DFT results

When WCu₃ (space group Pmm2) (keeping the WAl₃ lattice) is calculated with BEEF-vdW, the DOS within ~0.2 eV of EF is 0.832 states/eV per atom and the average Fermi velocity is 2.728 10⁵ m/s. We ran DFT (LDA) on RbCuO (space group I4/mmm) (remark: doubtful: it includes the strain energy of another functional's geometry) and found that its enthalpy of formation is -1.08 eV per atom. When MgB₂SiO₆ (space group R3̄) is calculated with DFT-r2SCAN, the average volume per atom is 8.2 Å3/atom. When NiAu₃ (space group P4/mmm) is calculated with DFT-HSE06, the calculated band gap is 0.00 eV.